Simulation summary

Crystal & Case & Method & Remark & Closest P-Al separation at the solute atom [angstrom] & Closest P-Ta separation at the solute atom [angstrom] & Closest P-Ir separation at the solute atom [angstrom] & Bader charge on the P solute atom [e] & Volume of the Voronoi polyhedron around the P solute [Å3] \\
\hline
P substituting for Ir at the coincidence interface of IrAl(110) with Ta-terminated WC-type TaN(0001) & most stable site, one solute atom per 1.14 nm², matched at 9:16 surface cells, rotated by 5.9°, TaN strained by -0.4% and -4.2% & r2SCAN meta-GGA & an idealized interface, with no sites tried inside the TaN & 2.38 & 2.46 & 2.50 & -1.73 & 14.4 \\